antipolar Pbca ZrO2 with a cation-site Al fraction of 6.25% and O-site vacancy fractions of 1.56% compensating plus 1.56% uncompensated, fully relaxed, single Zr30Al2O62 SQS
functional: r2SCAN+rVV10
remark: not checked against measurements
relative energy with respect to the ferroelectric Pca2_1 phase: 18.9 meV per formula unit

tetragonal (P42/nmc) phase of ZrO2 doped with Yb on 12.5% of cation sites, with 3.12% of the O sites vacant for charge compensation, fully relaxed, single Zr28Yb4O62 SQS
functional: DFT-LDA
remark: the same calculation in r2SCAN+rVV10 missed its lab check
relative energy with respect to the ferroelectric Pca2_1 phase: -56.6 meV per formula unit

antipolar orthorhombic (Pbca) HfO2 with C on 3.12% of the cation sites, stress-free, one quasi-random Hf31CO64 cell
functional: HSE06 on r2SCAN+rVV10 geometries
remark: not checked against measurements
relative energy with respect to the ferroelectric Pca2_1 phase: -9.8 meV per formula unit

t-phase HfO2 (space group P42/nmc) with 25 cation% Sn, fully relaxed, single Hf24Sn8O64 SQS
functional: HSE06 on r2SCAN+rVV10 geometries
remark: the same calculation in r2SCAN+rVV10 missed its lab check; the tetragonal cell is distorted, and is tetragonal only on average
relative energy with respect to the ferroelectric Pca2_1 phase: 24.3 meV per formula unit

tetragonal (P42/nmc) Hf0.5Zr0.5O2 with Ge on 6.25% of the cation sites and uncompensated vacancies on 3.12% of the O sites, stress-free, one quasi-random Hf15Zr15Ge2O62 cell
functional: DFT-LDA
remark: the same calculation in r2SCAN+rVV10 missed its lab check
relative energy with respect to the ferroelectric Pca2_1 phase: -4.6 meV per formula unit

tetragonal (P42/nmc) Hf0.5Zr0.5O2 with Dy on 18.8% of the cation sites and compensating vacancies on 4.69% of the O sites, stress-free, one quasi-random Hf13Zr13Dy6O61 cell
functional: DFT-LDA
remark: the same calculation in r2SCAN+rVV10 missed its lab check; the polar phase is strongly distorted; a more distorted form of the stress-free polar phase is lower; the tetragonal cell is distorted, and is tetragonal only on average; nearer to cubic than to tetragonal
relative energy with respect to the ferroelectric Pca2_1 phase: -84.3 meV per formula unit

P42/nmc ZrO2 containing 6.25 cation% La, 6.25 cation% Ga and compensating vacancies on 3.12% of O sites, fully relaxed, single Zr28La2Ga2O62 SQS
functional: HSE06 on r2SCAN+rVV10 geometries
remark: the same calculation in r2SCAN+rVV10 missed its lab check; the polar phase is strongly distorted
relative energy with respect to the ferroelectric Pca2_1 phase: -30.9 meV per formula unit

tetragonal (P42/nmc) phase of HfO2 doped with Co on 9.38% of cation sites, with 4.69% of the O sites vacant for charge compensation, fully relaxed, single Hf29Co3O61 SQS
functional: HSE06 on r2SCAN+rVV10 geometries
remark: the same calculation in r2SCAN+rVV10 missed its lab check; the tetragonal cell is distorted, and is tetragonal only on average
relative energy with respect to the ferroelectric Pca2_1 phase: -25.8 meV per formula unit

tetragonal (P42/nmc) Hf0.5Zr0.5O2 with La on 12.5% of the cation sites, Ce on 6.25% of the cation sites and compensating vacancies on 3.12% of the O sites, stress-free, one quasi-random Hf13Zr13La4Ce2O62 cell
functional: DFT-LDA
remark: the same calculation in r2SCAN+rVV10 missed its lab check; the polar phase is strongly distorted; the tetragonal cell is distorted, and is tetragonal only on average
relative energy with respect to the ferroelectric Pca2_1 phase: -24.0 meV per formula unit

P21/c ZrO2 with 3.12% of the cations replaced by La and 3.12% by Ta, fully relaxed, single Zr30LaTaO64 SQS
functional: GGA-PBEsol
remark: not checked against measurements
relative energy with respect to the ferroelectric Pca2_1 phase: -43.8 meV per formula unit

antipolar orthorhombic (Pbca) Hf0.5Zr0.5O2 with Y on 6.25% of the cation sites and Ta on 6.25% of the cation sites, stress-free, one quasi-random Hf14Zr14Y2Ta2O64 cell
functional: r2SCAN+rVV10
remark: not checked against measurements
relative energy with respect to the ferroelectric Pca2_1 phase: -16.9 meV per formula unit

antipolar orthorhombic (Pbca) HfO2 with Co on 6.25% of the cation sites and compensating vacancies on 3.12% of the O sites, stress-free, one quasi-random Hf30Co2O62 cell
functional: r2SCAN+rVV10
remark: not checked against measurements
relative energy with respect to the ferroelectric Pca2_1 phase: -16.9 meV per formula unit

antipolar orthorhombic HfO2 (space group Pbca) in which lanthanum substitutes for 12.5% of the cations and fluorine for 6.25% of the anions, fully relaxed, single Hf28La4O60F4 SQS
functional: HSE06 on r2SCAN+rVV10 geometries
remark: not checked against measurements
relative energy with respect to the ferroelectric Pca2_1 phase: -4.2 meV per formula unit

tetragonal (P42/nmc) phase of ZrO2 doped with Fe on 18.8% of cation sites, with 4.69% of the O sites vacant for charge compensation, fully relaxed, single Zr26Fe6O61 SQS
functional: r2SCAN+rVV10
remark: this method missed its lab check; the tetragonal cell is distorted, and is tetragonal only on average; an electronic state is unsure
relative energy with respect to the ferroelectric Pca2_1 phase: -36.2 meV per formula unit

Al-doped monoclinic HfO2 (P21/c) with Al on 18.8% of cation sites and charge-compensating vacancies on 4.69% of O sites, fully relaxed, single Hf26Al6O61 SQS
functional: r2SCAN+rVV10
remark: not checked against measurements; the polar phase is strongly distorted
relative energy with respect to the ferroelectric Pca2_1 phase: -79.9 meV per formula unit

t-phase Hf0.5Zr0.5O2 (space group P42/nmc) with 12.5 cation% Te, fully relaxed, single Hf14Zr14Te4O64 SQS
functional: r²SCAN
remark: the same calculation in r2SCAN+rVV10 missed its lab check; the tetragonal cell is distorted, and is tetragonal only on average
relative energy with respect to the ferroelectric Pca2_1 phase: 53.8 meV per formula unit